Simulation summary

1. Rh4NiPt5 (No. 156), constrained to the Rh4NiCu5 lattice: GGA-PBEsol (remark: doubtful) magnetic moment 0.11 μ_B/atom
2. Mn4Co5 (No. 139): HSE magnetic moment 2.55 μ_B/atom
3. Fe13Ge3 (Pm-3m), +1.5% uniaxial strain along [110], other dimensions held: HSEsol magnetic moment 2.31 μ_B/atom
4. Ca2RhZnO6 (No. 12), pressure: 10 GPa: LAK magnetic moment 0.30 μ_B/atom
5. HfVSe3Te (No. 156): r2SCAN+rVV10 magnetic moment 0.20 μ_B/atom
6. Ti2Cu3 (No. 139), (001) biaxial strain, ε = -1%: GGA-PBEsol magnetic moment 0.15 μ_B/atom
7. Mg2Sc3MnS8 (No. 166), pressure: 2 GPa: HSE magnetic moment 0.29 μ_B/atom
8. Zr2MnPt9 (No. 123): BEEF-vdW magnetic moment 0.38 μ_B/atom